DFT results

- baddeleyite-type HfO2, W substituting for Hf, charge 0, spin 1, about C1 symmetry, nucleus: Hf with 7 O at 2.04 to 2.25 Å, 3.41 Å from the atom with the most spin, mean of 2 alike: r2SCAN on HSE06 geometries (remark: hardly checked against measurements for such a metal; the isotropic part lacks core polarization) isotropic hyperfine coupling constant of ¹⁷⁷Hf 8.36 MHz, ¹⁷⁷Hf anisotropic hyperfine parameter b (A∥ = a + 2b) 0.25 MHz